## Br$_{5}$In$_{2}$La(011) slab [Pnma]
r2SCAN results
specific surface energy: 0.14 J m⁻²

## Fe3Co4Ga [P4/mmm], (113) surface
r2SCAN results
specific surface energy: 2.62 J m⁻²

## cubic CuS$_{4}$Ti$_{2}$(100) slab
PBEsol results
specific surface energy: 0.57 J m⁻²

## Ga$_{3}$HfZn$_{3}$(112) slab [P4/mmm]
r2SCAN results
specific surface energy: 0.87 J m⁻²

## cubic germanium(II) telluride(100) slab [Fm$\bar{3}$m]
r2SCAN+rVV10 results
specific surface energy: 0.36 J m⁻²

## Ge$_{6}$Ru$_{7}$Sc$_{4}$(111) slab [Im$\bar{3}$m]
r2SCAN results
specific surface energy: 1.69 J m⁻²

## Co$_{3}$La$_{2}$(010) slab [Cmce]
r2SCAN results
specific surface energy: 0.53 J m⁻²

## strontium zinc tantalate(0001) slab [P$\bar{3}$m1]
r2SCAN results
specific surface energy: 1.18 J m⁻²

## AsHfPd(10$\bar{1}$0) slab [P$\bar{6}$2m]
r2SCAN results
specific surface energy: 1.33 J m⁻²

## CaMgPd(100) slab [Pnma]
r2SCAN results
specific surface energy: 0.90 J m⁻²

## IrGe [Pnma], (101) surface
r2SCAN results
specific surface energy: 1.76 J m⁻²

## Ge$_{2}$O$_{6}$Zr(11$\bar{2}$2) slab [P$\bar{3}$1m]
r2SCAN results
specific surface energy: 1.46 J m⁻²

## CaCrF$_{5}$(10$\bar{2}$) slab [C2/c]
r2SCAN results
specific surface energy: 0.64 J m⁻²

## CaB4 [P4/mbm], (110) surface
r2SCAN results
specific surface energy: 2.20 J m⁻²

## CoHf$_{2}$(110) slab [I4/mcm]
r2SCAN results
specific surface energy: 2.15 J m⁻²

## BiLaSn(131) slab [Cmcm]
r2SCAN results
specific surface energy: 0.73 J m⁻²

## Ba$_{4}$OP$_{2}$(111) slab [Cmce]
r2SCAN results
specific surface energy: 0.51 J m⁻²

## Y4Si3 [I-43d], (321) surface
r2SCAN results
specific surface energy: 1.33 J m⁻²

## Ca2PH [R-3m], (10-14) surface
r2SCAN results
specific surface energy: 0.49 J m⁻²

## NbSnZr(001) slab [I4/mmm]
r2SCAN results
specific surface energy: 1.26 J m⁻²

## pentafluorophosphorane(0001) slab [P6$_{3}$/mmc]
r2SCAN+rVV10 results
specific surface energy: 0.15 J m⁻²

## MgNiO$_{4}$Sn(110) slab [Imma]
r2SCAN results
remark: may be polar
specific surface energy: 1.50 J m⁻²

## HgNSc$_{3}$(310) slab [Pm$\bar{3}$m]
r2SCAN results
specific surface energy: 1.86 J m⁻²

## Ba5Bi2O2 [C2/m], (40-1) surface
r2SCAN+rVV10 results
specific surface energy: 0.54 J m⁻²

## LuGaO3 [P63cm], (21-30) surface
r2SCAN results
specific surface energy: 1.17 J m⁻²

## La2Ni4Zn5 [Fmmm], (131) surface, no spin
r2SCAN results
specific surface energy: 1.20 J m⁻²

## AsTeY(210) slab [Pnma]
r2SCAN results
specific surface energy: 0.75 J m⁻²

## palmierite-type Ba$_{3}$Nb$_{2}$O$_{8}$(11$\bar{2}$3) slab
r2SCAN+rVV10 results
specific surface energy: 0.78 J m⁻²

## CF$_{5}$NS$_{2}$(010) slab [P$\bar{1}$]
r2SCAN+rVV10 results
specific surface energy: 0.10 J m⁻²

## KScSiO4 [Pnma], (010) surface
r2SCAN results
specific surface energy: 0.36 J m⁻²

## Pb5ZrTi4O15 [Cmm2], (010) surface
r2SCAN+rVV10 results
specific surface energy: 1.35 J m⁻²

## S$_{5}$Sn$_{2}$Tl$_{2}$(13$\bar{2}$) slab [C2/c]
r2SCAN+rVV10 results
specific surface energy: 0.36 J m⁻²